Computed values

crystal & case & method & remark & Bader charge of Sb [e] & total magnetic moment [Bohr magnetons] \\
\hline
an extra Sb atom in amorphous AlN & charge +1, mean over cells' lowest sites & r²SCAN & a learned potential made the glass & 0.30 & 0.0 \\